DFT results

With PBEsol on HSE06 geometries, we obtain for Ge on In's site next to interstitial F in bixbyite In2O3 (Ia-3) (charge +1, spin 1/2, on the In site with 6 O at a mean 2.18 Å, about C1 symmetry, nucleus: In with 6 O at 2.12 to 2.31 Å, 4.45 Å from the atom with the most spin) (remark: a lower, rearranged state exists) a CQ(¹¹⁵In) of 167 MHz and a site spin magnetisation (Voronoi-cell integration) of 0.005 electrons.